[rev-vdW-DF2] CaI2·2H2O (C2/m): heat of formation = -1.26 eV/atom
[r2SCAN with independent particles and r2SCAN's gap, where absorption reaches 1 per μm] ilmenite-type PbCaO3 (R-3) (remark: by direct transitions alone, 0.27 eV above the indirect gap): optical absorption edge taken at α = 1 μm⁻¹ = 2.25 eV